Simulation summary

OH-terminated amorphous InGaZnO₄ (6.9 OH nm⁻²), O atom (bonded to Mo; accepting an H bond from O) of intact adsorbed MoO2Cl2, coverage 0.86 per nm² by PBEsol ΔSCF on r²SCAN+rVV10 geometries (remark: not checked against measurements; one small patch, and a learned potential made the glass; the surface is metastable, as it has a lower form; partly dissociated, with a bond stretched by over 18%; at best metastable, as a reacted form is lower; a bond of the surface opens) → core-level O 1s binding-energy shift (relative to O bonded to Mo in gaseous MoO2Cl2) -2.82 eV